| compound | space group | method | result |
|---|---|---|---|
| Pt₂CaGe₂ | No. 12 | r2SCAN | V_zz at the Ca nucleus -3.00 ×10²¹ V/m²; EFG asymmetry (Ca) 0.52; absolute value of the nuclear quadrupole coupling constant of calcium 2.96 MHz; highest Ca NQR frequency 0.616 MHz; V_zz at the Ge nucleus 9.01 ×10²¹ V/m²; EFG asymmetry (Ge) 0.15 |
| PuBaTl₂Br₈ | No. 10 | HSE06 | calculated E_gap 1.12 eV |
| TiInRb₂I₆ | No. 2 | r2SCAN+U+rVV10 shifted to the HSE06 gap | refractive index for 589 nm light polarised at an angle of 31° to the a-axis 2.08; refractive index for 589 nm light polarised at an angle of 14° to the b-axis 2.29; refractive index at 589 nm at 51° to the c axis 2.65 |
| SnPb₂S₂Cl₂ | No. 12 | r2SCAN+rVV10 | effective mass of electrons along the crystallographic b axis 0.30 m0; electron effective mass along a direction 12° from [101̄] 0.45 m0; electron effective mass along a direction 25° from [101] 0.90 m0 |
| Al₂AuRh | No. 38 | r2SCAN | absorption cross section per particle volume (C_abs/V) for a small sphere immersed in water, 400 to 700 nm 21 μm²/μm³; absorption cross section per particle volume (C_abs/V) for a small sphere immersed in water, 700 to 1350 nm 5.6 μm²/μm³ |
| In₅AgCa | No. 123 | r2SCAN | reflectance (λ = 450 nm) 70 %; reflectance (λ = 550 nm) 75 %; reflectance (λ = 633 nm) 78 %; reflectance (λ = 650 nm) 78 % |
| SnPt₂Hf₂ | No. 127 | r2SCAN | formation energy per atom -0.98 eV/atom |
| AlTi₄Si₇ | No. 119 | r2SCAN | ħω_p 2.52 eV; root mean square (RMS) electron velocity on the Fermi surface 3.48 ×10⁵ m/s; λ × ρ_0 29.3 ×10⁻¹⁶ Ω m²; smallest principal plasma frequency 1.69 eV; ω_p,max 2.84 eV; ρλ product along the best axis 23.4 ×10⁻¹⁶ Ω m² |